bismuth thioiodide (Pnma); DFT (r2SCAN); mh* along the heaviest direction: 3.36 m_0; VB1–VB2 splitting at the VBM: 0.00 eV; minimum energy separation to the next conduction band for states near the CBM: 0.00 eV; minimum VB1–VB2 splitting over states near the VBM: 0.00 eV; limited conduction-band density-of-states mass md from r²SCAN: 1.45 m_0
O6Pb2SnTi (I4mm); DFT (r2SCAN); mh* along the heaviest direction: 1.54 m_0; VB1–VB2 splitting at the VBM: 0.28 eV; minimum energy separation to the next conduction band for states near the CBM: 0.12 eV; minimum VB1–VB2 splitting over states near the VBM: 0.19 eV
CaGeN2 (Pna2_1); DFT (r2SCAN); mh* along the heaviest direction: 8.36 m_0; VB1–VB2 splitting at the VBM: 0.01 eV; minimum energy separation to the next conduction band for states near the CBM: 0.90 eV; minimum VB1–VB2 splitting over states near the VBM: 0.00 eV
AlBiS3 (Ama2); r2SCAN+rVV10; mh* along the heaviest direction: 3.02 m_0; VB1–VB2 splitting at the VBM: 0.41 eV; minimum energy separation to the next conduction band for states near the CBM: 0.50 eV; minimum VB1–VB2 splitting over states near the VBM: 0.25 eV; energy separation between the CBM and the opposite-spin conduction band edge: 0.00 eV; absolute VBM offset between spin channels: 0.00 eV